Computed values

SiSbTe3 [#148], free-standing 2D crystal, 2 monolayers
functional: LDA
EA: 4.3 eV

Rb2In2As2O(010) surface [#12], 4.3 Å thick
functional: PBEsol
EA: 2.1 eV

Sc3Ga2N5(010) surface [#71], 4.4 Å thick
functional: HISS
EA: 1.9 eV

RbAg2Cl3, (010) film, about 8 Å thick (on the ordered crystal's own axes), with Cu for the outermost Ag
functional: HISS
EA: 2.9 eV

Al2PAs(100) surface [#29], 10.2 Å thick
functional: SCAN
EA: 4.1 eV

NiCuC4N4, free-standing 2D crystal
functional: HSE06
remark: doubtful: the run may have ended in a false, metastable or unconverged electronic or spin state
EA: 5.9 eV

MgVO3 [Cmcm], (110) surface, 18.6 Å film
functional: LDA
EA: 3.8 eV

CaBiS2Br [C2/m], (010) surface, 6.0 Å film
functional: PBEsol
EA: 4.0 eV

Ba2CdB2O6(100) surface [#12], 12.7 Å thick
functional: HSE06
EA: 1.0 eV

Cr2O3, film with its surfaces parallel to the (010) planes, thickness ~8 Å, Al replacing the outermost Cr atoms
functional: HSE06
EA: 3.1 eV

CsBr(11-20) surface [#194], 12.4 Å thick
functional: PBEsol+SOC
EA: 1.4 eV

SrCaCu2As2(11-20) surface [#164], 6.3 Å thick
functional: r2SCAN
EA: 3.5 eV